According to TASK, an O vacancy with added N near the interface of amorphous Al2O3 on monolayer WSe2 (1.7 Å into the amorphous Al2O3 from interface 1) (remark: one site in one model; one charge is only metastable; the same calculation in HSE06 missed its lab check) has a (+1/0) charge transition level above the VBM of monolayer WSe$_{2}$ of -0.88 eV and a (0/-1) charge transition level above the VBM of monolayer WSe$_{2}$ of -0.48 eV.

At the HSE06+D3(BJ) level, interstitial H near the interface of h-BN on monolayer WSe2 (3.3 Å into the h-BN from interface 2, bonded to 1 N at charge +1, bonded to 2 B at charge -1) (remark: one site in one model; one charge is only metastable; includes a wider rearrangement of the stack; not converged with the cell's size; this method missed its lab check) shows a (+1/0) charge transition level above the VBM of monolayer WSe$_{2}$ of 2.18 eV, a depth of the (+1/0) trap level below the conduction band edge of monolayer WSe$_{2}$ of -0.44 eV, a transition level above valence band of h-BN (+1/0) of 3.69 eV and a transition level below conduction band of h-BN (+1/0) of 1.83 eV.